Simulation summary

Ba7PdAg4 (Cm) by r²SCAN -> principal EFG component V_zz at the Pd site -1.30 ×10²¹ V/m², palladium electric field gradient (EFG) asymmetry parameter 0.77, magnitude of the Pd quadrupole coupling constant 20.7 MHz, highest nuclear quadrupole resonance frequency of palladium 5.70 MHz
C10H22Cl6Ga2Se2 (P-1, triclinic) by r2SCAN+rVV10 -> effective mass of holes at 6° to the b-axis 1.7 m_0, hole effective mass at 7° from the a* axis 6.0 m_0, hole effective mass at 2 degrees from the direction perpendicular to the ab plane 29 m_0
Ag4SeS (P4mm, tetragonal) by r²SCAN -> average partial charge on silver by Bader partitioning 0.29 e, average partial charge on selenium by Bader partitioning -0.51 e, average partial charge on sulfur by Bader partitioning -0.66 e
Cu4PbP10 (R3m) by r²SCAN -> energy spacing of the two uppermost valence bands 0.03 eV